trigonal ordered Hf0.5Zr0.5N in P-3m1, no. 164; MACE-MPA-0 (machine-learned potential); lowest optical phonon at the zone centre (negative if imaginary) 96.44 cm⁻¹
tetragonal AlCuAg in I4mm, no. 107; PET-OMAD-S (machine-learned potential); lowest optical phonon at the zone centre (negative if imaginary) 144.9 cm⁻¹
orthorhombic Ag3Fe in Pmm2, no. 25; PET-OMat-S (machine-learned potential); lowest optical phonon at the zone centre (negative if imaginary) 66.89 cm⁻¹
orthorhombic WTaO4 in Cmmm, no. 65; DFT-PBEsol; lowest optical phonon at the zone centre (negative if imaginary) 125.1 cm⁻¹
rhombohedral B2Al5P2As5 in R3m, no. 160; GFN1-xTB (tight binding); lowest optical phonon at the zone centre (negative if imaginary) 14.37 cm⁻¹
MoSe2, isolated sheet; DFT-PBEsol; lowest optical phonon at the zone centre (negative if imaginary) 168.2 cm⁻¹
rhombohedral HfFe2BaO6 in R3, no. 146; SevenNet-l3i5 (machine-learned potential); lowest optical phonon at the zone centre (negative if imaginary) 108.2 cm⁻¹
orthorhombic ordered InSbP0.5As1.5 in Pmm2, no. 25; SevenNet-l3i5 (machine-learned potential); lowest optical phonon at the zone centre (negative if imaginary) -161.1 cm⁻¹